crystal, case, method, remark, result
gaseous ZnHI, name: hydridoiodozinc, binary-encounter-Bethe (BEB) theory on Hartree-Fock orbitals with an ωB97M-V threshold, not checked against measurements, maximum total electron ionization cross section σ_max 8.71 Å²; position of the maximum in the electron ionisation cross-section 57 eV
additional Bi atom in carbon-doped oxide (SiCOH) with one methyl per Si atom, "q = +1, E_F = E_g/2 above the VBM, average of the lowest-energy sites of all cells", r²SCAN+rVV10 on r²SCAN geometries, not checked against measurements; the glass is a bond-switching model, incorporation energy with respect to bulk Bi 2.93 eV; E_sol vs. isolated Bi atom 0.38 eV
the gas-phase reaction BFCl2 → BCl2 + F, -, a collision-limit estimate on ωB97M(2)//PBE0-D3(BJ), not checked against measurements, log10 of an upper bound on the high-pressure rate constant in s⁻¹ at 200 °C -58.6; log10 of an upper bound on the high-pressure rate constant in s⁻¹ at 300 °C -45.4; log10 of an upper bound on the high-pressure rate constant in s⁻¹ at 400 °C -36.1
amorphous SiO2 with one OH group to six Si (modelled as Si36O75H6), "reaction Si-OH + H2O → Si-OH + H2O of one molecule with one Si-OH bond, at one 1.61 Å bond picked as typical, with the attacked Si bonded to 4 O, and the leaving O to 1 H and 1 Si at an angle of 127° to the bond", r²SCAN+rVV10, the glass is a bond-switching model, zero-point shift in the energy of the molecular precursor state at the bond (free gas and empty glass as reference) 0.07 eV; transition-state ΔZPE with respect to the free molecule and the bare glass 0.03 eV
reaction N₂H₄* + Cl* → NH₂NH* + HCl* on Ru(0001) precovered with 6.9 Cl per nm², in-plane cell area 1.02 nm², RPBE//rev-vdW-DF2, not checked against measurements; an adsorbed state may be short-lived, "reaction energy E_rxn, non-interacting separate adsorbates 0.44 eV"
diamond cubic Si, "Ti at a substitutional site (TiSi), charge -1, spin 1/2, about D2d symmetry, nucleus: Si with 3 Si at 2.33 to 2.34 Å and 1 Ti at 2.50 Å, 2.5 Å from the atom with the most spin, mean of 4 alike", PBEsol on HSE06 geometries, sensitive to the k-mesh, local spin population from Voronoi analysis 0.015 electrons
the reaction cyclo[C(CH2CH3)(SiH)CHCHCHCH]* → cyclo[C(CH2CH3)(Si)CHCHCHCH]* + H* on Si-terminated IrSi(011) (axes b < a < c), -, RPBE//rev-vdW-DF2, -, forward activation barrier from the adsorbed reactant 0.10 eV
"titanium-doped o-Hf₀.₅Zr₀.₅O₂ (Pbcn), dopant content 25% of cation sites", "fully relaxed, single Hf₁₂Zr₁₂Ti₈O₆₄ SQS", HSE06 on r²SCAN+rVV10 geometries, not checked against measurements, calculated bandgap (counting any defect levels) 4.90 eV
reaction Mo(PhEt)2* → Mo(cyclo[C(CHCH3)CHCHCHCHCH])(PhEt)* + H* on Mo(110) precovered with 1.1 PhEt per nm², "1.75 nm² cell, PhEt: ethylbenzene", harmonic transition-state theory on RPBE//rev-vdW-DF2, "may be too fast, as any rise to the separated fragments isn't counted; the reactant is unbound in this method, so this means little", log10 of the rate constant of the forward reaction in s⁻¹ at 200 °C 10.8; log10 of the rate constant of the forward reaction in s⁻¹ at 300 °C 11.2; log10 of the rate constant of the forward reaction in s⁻¹ at 400 °C 11.5
gaseous MoMe(CO)2, name: dicarbonyl(methyl)molybdenum, binary-encounter-Bethe (BEB) theory on Hartree-Fock orbitals with an ωB97M-V threshold, not checked against measurements; Hartree-Fock's electronic state may differ from DFT's, "electron-impact ionization rate constant (Maxwellian EEDF, T_e = 2 eV) 8.7e-16 m³/s; electron-impact ionization rate constant (Maxwellian EEDF, T_e = 3 eV) 4.9e-15 m³/s; electron-impact ionization rate constant (Maxwellian EEDF, T_e = 5 eV) 2.4e-14 m³/s; electron-impact ionization rate constant (Maxwellian EEDF, T_e = 10 eV) 1.1e-13 m³/s"
t-Hf₀.₅Zr₀.₅O₂:Ca (P42/nmc) with 6.25% Ca on the cation sublattice and 3.12% charge-compensating V_O on the O sublattice, "fully relaxed, single Hf₁₅Zr₁₅Ca₂O₆₂ SQS", r²SCAN+rVV10, "not checked against measurements; the tetragonal cell is distorted, and is tetragonal only on average", shortest pseudocubic lattice parameter 5.101 Å; intermediate edge length of the pseudocubic cell 5.105 Å; largest pseudocubic lattice parameter 5.149 Å
"fcc Ag grain boundary (Σ21, symmetric tilt, plane (541), rotation axis [1̄11])", -, r²SCAN, may depend on the cell's size, distance from the centre of the largest interstitial void to the nearest atomic nucleus 2.16 Å
Cu₂O(100) with 5.6 bridging OH per 100 Å² (model for the native oxide on copper), "reaction C4H12NOSi* + H* → C4H13NOSi at a full inhibitor layer of bis(dimethylamino)dimethylsilane (bound by SiMe2(NMe2)2 + H* → SiC4H12N* + C2H7N; 1.4 per nm²), A = 1.43 nm² per cell", r²SCAN+rVV10, this method missed its lab check on layers' densities and losses; its electronic state is in doubt, ΔE_rxn to the separated products 3.55 eV; ΔE_des (gaseous product) 1.75 eV
a-Si₃N₄ with an areal density of 4.3 per nm² for NH₂ and 4.3 per nm² for NH, "MoO2Cl2 adsorbed on a full inhibitor layer of 1,2-ethanedithiol (bound by ethanedithiol + NH2* → C2H5S2* + NH3; 3.4 per nm²), A = 1.16 nm² per cell", r²SCAN+rVV10, one patch of a glass that a learned potential made; the reference layer relaxed to a lower form; the slab has a lower form, d_min(Mo_molecule–S_inhibitor) 2.92 Å; precursor Mo height above the top non-hydrogen atom of the undisturbed layer 1.5 Å; q_Bader of the adsorbed molecule -0.16 e
the gas-phase ion-pair formation e⁻ + TaCl3(OH) → TaCl3⁺ + OH⁻ + e⁻, -, r²SCAN-D4//ωB97X-D3(BJ), not checked against measurements, thermochemical onset at 0 K 10.75 eV
gaseous CuCl(NH2)⁺, "singlet, rearranged, cation of: amidochlorocopper", ωB97X-D3(BJ), -, Hirshfeld charge of the copper atom 0.68 e; Hirshfeld charge of the chlorine atom 0.12 e
"titanium-doped HfO₂, antipolar orthorhombic phase (Pbca), dopant concentration 6.25% of cation sites", "epitaxially strained to the (111) plane of the polar phase at +2% biaxial strain, in its own lowest-energy orientation, single Hf₃₀Ti₂O₆₄ SQS", r²SCAN+rVV10, -, average Bader charge per Ti atom 2.35 e; average Bader charge per Hf atom 2.73 e; average Bader charge per O atom -1.35 e
single Ti atom adsorbed on a suspended 2H-WS₂ monolayer, -, HSE, "the same atoms are lower as another defect; such sites, shapes and spins missed their lab check", "total spin moment, charge state +2 2 μ_B; separation between the Ti atom and its closest neighbour, S, for q = +2 2.43 Å; z(Ti) − z(outer atomic plane), charge state q = +2 1.55 Å; net atomic charge of Ti from Bader analysis, charge state +2 1.43 e; total spin moment, charge state +1 3 μ_B; separation between the Ti atom and its closest neighbour, S, for q = +1 2.49 Å"
amorphous Al₂O₃ film with TiN(001) top and bottom electrodes and 5.2 × 10¹⁴ cm⁻² of extra oxygen, N atom (bonded to 4 Ti at 1.96 to 2.05 Å; 4.7 Å from the defect's centre; in the electrode's outer plane) at Al on Ti's site (2.0 Å into the amorphous Al2O3 from the electrode's outer plane) in a stack, LAK ΔSCF on r²SCAN geometries, "atoms' shifts narrowly missed their lab check; one small model of the interface; the stack has a lower, rebuilt form; includes a wider rearrangement of the stack; atoms move off their sites", N 1s core-level shift (CLS) referenced to the same atom in the defect-free cell -0.28 eV
"isolated Bi atom on substrate-free 1H-NbS₂ single layer with a through-thickness S divacancy, one S atom missing from each face at the same lateral site", "adatom at its adsorption site, supercell with 46 sheet atoms", rev-vdW-DF2, -, E_vac − E_F on the atom's side 5.82 eV
lithium in place of an tantalum atom in amorphous Ta₂N, avg. over sites, RPBE on r²SCAN geometries, not checked against measurements; a learned potential made the glass; sites were chosen for an easy hop of the host's atom, E_bind to an adjacent Ta vacancy (> 0 for attraction) 0.30 eV
amorphous-phase Ga₂O₃, "O atom (bonded to 3 Ga; 3.04 Å from the defect) at an O vacancy holding two H (charge +2; as one H on metal and a hydroxyl; the missing O was bonded to 3 Ga; nearest metals Ga at 1.8 Å, Ga at 1.8 Å, Ga at 2.6 Å, Ga at 3.1 Å and Ga at 3.5 Å)", r²SCAN, such values missed their lab check; a learned potential made the glass, electric quadrupole coupling constant C_Q of the O-17 nucleus 6.17 MHz; asymmetry parameter of the nuclear quadrupole interaction 0.55
pristine NiSi(010) in the Pnma setting with b as the smallest lattice parameter, "surface Si atom (bonded to 4 Ni and Si, and to Cl of the adsorbate; 0.1 Å above the adsorbate-free surface's top heavy atom) beside reacted SiH2Cl2 (split into ClH2Si (on Ni and Si) and Cl (on Si)), areal coverage of 0.89 per square nanometer", PBEsol ΔSCF on r²SCAN+rVV10 geometries, "its lab check passed, but had no case like this; the thin slab distorts; the surface is metastable, as it has a lower form; other products may be lower", "Si 2p3/2 binding energy (referenced to the Fermi level, calibrated to one measured line) 100.03 eV; E_B(Si 2p3/2) − E_B(substrate Si 2p3/2) 0.26 eV"
clean Ge(001)-2×1, "reaction AsH3(g) → AsH2* + H* (dissociative adsorption; AsH2 goes to the Ge atom and H to the Sn atom) at neighbouring atoms of two dimers in one row (bare Ge and bare Sn), 2.56 nm² cell", rev-vdW-DF2//r²SCAN+rVV10, not checked against measurements, reaction energy from separated reactants to product -0.82 eV